DFT results

1. PtIr2Fe (I-4m2), (100) face, thickness t = 5.7 Å: HISS calculated band gap 0.00 eV
2. SnZrBr6 (R-3), (11-20) surface, 17.1 Å film: HISS calculated band gap 2.81 eV
3. In5P2As2Sb (Cm), (010) face, thickness t = 8.6 Å: HISS calculated band gap 1.89 eV
4. CuNi3 (P4/mmm): mBEEF calculated band gap 0.00 eV
5. MgIn3Sn2, (010) film, about 14 Å thick (on the ordered crystal's own axes): HSE06 calculated band gap 0.00 eV
6. UB2O6 (C2), sheet, 3 layers: rVV10 calculated band gap 2.25 eV
7. TiSb4 (Cmmm): HSE06 calculated band gap 0.00 eV
8. IrSiTe (P21/c): HSE12s calculated band gap 1.48 eV
9. Co3ZrTi2 (P4/mmm): HSE12 calculated band gap 0.00 eV
10. PtLaMg (P4/nmm), (100) face, thickness t = 4.2 Å: TM calculated band gap 0.00 eV
11. KLiO (Cmce), (001) surface, 6.4 Å film: GW (G₀W₀@PBE) calculated band gap 3.92 eV
12. Ag3MnS4 (I-42m), (100) face, thickness t = 14.0 Å: HSE06 calculated band gap 0.00 eV
13. ordered NaBr0.2I0.8 (I4/mmm), (110) face, thickness t = 12.7 Å: PBEsol calculated band gap 3.75 eV
14. PbCaBa (P4/nmm), (101) face, thickness t = 8.9 Å: N12-SX (remark: doubtful: the gap is so narrow that the bands may be crossed or inverted) calculated band gap 0.11 eV
15. MgF2 (Pbcn), (010) face, thickness t = 8.3 Å: sX-LDA calculated band gap 8.78 eV [expt.: bulk MgF2 (P42/mnm): band gap = 12.2 eV]
16. AuRa2O3, thin film exposing the (001) face, ~13 Å thick, indexed on the ordered crystal's axes, outermost Ra replaced by Ca: HSE06 calculated band gap 0.00 eV